First-principles data

- tetragonal Ti3MoAl2 [P4/mmm]: DFT (LDA) D(E) averaged from about 0.2 eV below to about 0.2 eV above EF 0.648 states/eV per atom
- CuPtF6 [R-3]: r2SCAN+rVV10 D(E) averaged from about 0.2 eV below to about 0.2 eV above EF 0.651 states/eV per atom, DOS spin polarization near EF -100 %, largest single-site spin moment (m_max) 0.788 μB